Simulation summary

| Crystal | Symmetry | System | Functional | Remark | Result |
|---|---|---|---|---|---|
| α-Al2O3 | R-3c | Ir on Al's site, charge -1, spin 1/2, about C1 symmetry, nucleus: O with 4 Al at 1.80 to 2.02 Å, 4.3 Å from the atom with the most spin | PBEsol on HSE06 geometries | the sign means little, as η is near 1 | ¹⁷O quadrupolar coupling constant CQ -2.05 MHz |
| cubic Y2O3 | Ia-3 | Ge_Y-H_i, charge 0, C1 symmetry, local vibrational mode: the 3rd highest of 3, a bend or wag of H across its bond to O | HSE06 at r²SCAN's lattice | - | harmonic vibrational wavenumber 763 cm^-1 |
| trisilylamine adsorbed on chlorinated rutile TiO2(110), with 2.6 terminal Cl and 2.6 bridging Cl per nm² | - | coverage 0.87 per nm², intact | r²SCAN+rVV10 | at best metastable, as a reacted form is lower in r2SCAN+rVV10 | d_min(H_ads-Ti_surf) 2.15 Å; maximum adsorption-induced Si–H bond length change 0.027 Å; maximum adsorption-induced Si–N bond length change 0.018 Å |
| N2O adsorbed on the Rh(111) surface with 1.9 preadsorbed EtCp ligands per nm² | - | 1.57 nm² cell | RPBE//rev-vdW-DF2 | the same calculation in rev-vdW-DF2 missed its lab check on clean surfaces; the clean surface's cell may differ in width | adsorption energy penalty vs. the clean surface (positive = weaker binding) 0.04 eV |
| gaseous W(NtBu)2(NMe2) | - | name: bis(tert-butylimido)(dimethylamido)tungsten | G0W0@ωB97X-D3(BJ)//ωB97X-D3(BJ) | not checked against measurements | vertical ionization energy from occupied level 13 (counted from the HOMO, degenerate levels as one) 14.0 eV; vertical ionization energy from occupied level 14 (counted from the HOMO, degenerate levels as one) 14.9 eV; vertical ionization energy from occupied level 15 (counted from the HOMO, degenerate levels as one) 15.0 eV; vertical ionization energy from occupied level 16 (counted from the HOMO, degenerate levels as one) 15.4 eV; vertical ionization energy from occupied level 17 (counted from the HOMO, degenerate levels as one) 15.6 eV; vertical ionization energy from occupied level 18 (counted from the HOMO, degenerate levels as one) 16.0 eV |
| Ni3 Si1 | Pm-3m | W_i | RPBE on r²SCAN geometries | not checked against measurements; it pushes an atom of Ni off its site | dissolution energy of W, referenced to bulk W 4.41 eV |
| bilayer of GaSe-type GaInS2 (S-Ga-In-S from the bottom) on SnSe2 with its upper layer shifted 5/6 of the cell's long diagonal from AbC CaaC stacking | - | sites lettered from the bottom, anions in capitals, strained to a common lattice, AbC AbbA is at 1/3 | r²SCAN+rVV10 | not checked against measurements | energy relative to AbC AbbA stacking 47.86 meV per unit cell; distance from the top atomic plane of the lower layer to the bottom atomic plane of the upper layer 3.549 Å; Δφ (electrostatic potential in vacuum, above minus below) -307.8 mV |
| F-terminated amorphous SiO2 (4.1 F nm⁻²) | - | O atom (bonded to C and Si; one of 3 alike) of intact adsorbed (3-aminopropyl)triethoxysilane, coverage 0.69 per nm² | HSE06 ΔSCF on r²SCAN+rVV10 geometries | not checked against measurements; one small patch, and a learned potential made the glass; the surface is metastable, as it has a lower form | core-level O 1s binding-energy shift (relative to O bonded to C and Si in gaseous APTES) 0.70 eV |